Calculated properties

Ni₅Al₂In (Cmmm, No. 65) by PBEsol+DMFT -> largest long-lived d-shell local moment in the paramagnetic state 0.069 Bohr magnetons, largest unscreened (instantaneous) d-shell local moment 0.992 Bohr magnetons, mass enhancement m*/m 1.332
Mn₃Sn, thin (101̄0)-oriented layer, ≈9 Å thick, Sn → Ge substitution at the outermost Sn sites by DFT-PBEsol (remark: doubtful) -> work function 4.61 eV
HgZnS₂(010) slab (Cm, No. 8), 9.8 Å slab by DFT-PBEsol -> VBM depth below vacuum 5.77 eV
Ta₂V₃Sn (P6₃/mmc, No. 194), point defect Hᵢ⁰, pure-element reservoirs, 36-atom supercell by DFT (r2SCAN) -> defect formation energy -0.70 eV
TaSn₃S₄Se₄ (Pm, No. 6), point defect Te_Se (site 1 of 3), 1 out of 8 by rVV10 -> energy of substitution 0.39 eV
Sr₂PdAg, thin (110)-oriented layer, ≈13 Å thick, Ag → Cu substitution at the outermost Ag sites by DFT-PBEsol -> mean nearest-neighbour (NN) spacing 3.068 Å, distance between the outermost atomic planes 10.86 Å, nearest-neighbor distance between a substituted site and the rest of the film 2.986 Å
Hf2ZrTiSe8 (P2/m), sheet, 1 layer by rVV10 -> VBM depth below vacuum 5.55 eV
Na₂CdSnCl₆ (R3, No. 146), point defect Clᵢ⁰, pure-element reservoirs, 40-atom supercell by hybrid DFT (HSE06) (remark: doubtful: it includes the strain energy of another functional's geometry) -> defect formation energy 1.25 eV
Fe₄PtPd₂Ni₃(110) slab (P4mm, No. 99), 5.5 Å slab by hybrid DFT (HSE06) -> work function 4.55 eV
Cd2HgZnTe4 (R3m), Ga substituting for Hg, 1 in 4 by hybrid DFT (HSE06) -> energy of substitution 0.57 eV
PdPtGe (P3m1), (11-20) surface, 4.1 Å film by DFT-PBEsol (remark: doubtful) -> electronic DOS in a window of about ±0.2 eV centered on the Fermi energy 0.595 states/eV per atom
La2YSc (R3m), (11-20) surface, 5.3 Å film by DFT (r2SCAN) -> electronic DOS in a window of about ±0.2 eV centered on the Fermi energy 1.855 states/eV per atom
MgYNi₂Si₂ (P3̄m1, No. 164) by MACE-MPA-0 (machine-learned potential) -> volume 15.8 Å^3/atom
TiNi₅Si (P4/mmm, No. 123), point defect Ag_Ni (12-fold site), 1 out of 20 by r²SCAN+rVV10 -> energy of substitution 1.79 eV
EuTiO3Cl (C2/m) by PBEsol+SOC -> electronic DOS in a window of about ±0.4 eV centered on the Fermi energy 0.963 states/eV per atom, largest single-site spin moment (m_max) 5.974 Bohr magnetons, largest single-atom μ_orb (magnitude) 1.177 Bohr magnetons
Ca₂PtAu (P4/mmm, No. 123), point defect Cu_Au, 1 out of 8 by PET-MAD-S 1.6 (machine-learned potential) -> energy of substitution 1.59 eV
Sc₂ZnGa (P4/mmm, No. 123), point defect Li_Ga, 1 out of 8 by hybrid DFT (HSE06) -> electronic DOS in a window of about ±0.4 eV centered on the Fermi energy 0.494 states/eV per atom
La₂PtNi₄Sb₃ (C222, No. 21), point defect As_Sb (5-fold site), 1 out of 9 by DFT (r2SCAN) -> cell parameter a 6.133 Å, lattice parameter b 6.177 Å, c-axis lattice parameter 10.11 Å, average distance from the dopant site to its 5 nearest neighbors 2.344 Å, atomic volume change ΔΩ/Ω0 -1.515 %
SnSi3O8 (C2), neutral O vacancy (site 3 of 4), 24-atom cell, from the pure elements by SevenNet-0+D3(BJ) (machine-learned potential) -> defect formation energy 4.09 eV
Ti₆CrMn₃Ir₂ (Amm2, No. 38) by PET-OMat-S (machine-learned potential) -> volume 14.0 Å^3/atom
Li₃RuO₄ (P2/c, No. 13), point defect Cl_O (next to 5 Li and 1 Ru), 1 out of 16 by WC (remark: doubtful) -> calculated max. energy gap near EF 0.217 eV
WPd₇ (I4/mmm, No. 139), point defect Au_Pd (next to 8 Pd and 4 W), 1 out of 28 by r²SCAN+SOC -> electronic DOS in a window of about ±0.4 eV centered on the Fermi energy 0.769 states/eV per atom
Ga₅AlP₄Sb₂ (Pmm2, No. 25), point defect V_Ga⁰ (site 2 of 3), 48 atoms/cell by DFT-PBEsol -> calculated electronic gap between occupied and empty levels 0.000 eV
magnesium telluride (MgTe) (R3̄m, No. 166), two-dimensional (2D) nanosheet, 2-layer by HSE06+D3 -> EA 2.92 eV